Calculated properties

α-cristobalite SiO2(101) with 4.9 single silanols per nm², band of the Mo-O stretch of OH bonded to Mo (one mode per cell) at the reacting site after the step O-MoCl4* + H2O + H2O → O-MoCl3(OH)* + HCl + H2O (earlier: MoCl5 binds at O-H and loses Cl as HCl), 1.6 nm² cell by DFT-PBEsol (remark: such values missed their lab check in r2SCAN+rVV10; the product may have lower forms) -> band position (harmonic approximation) 693 cm-1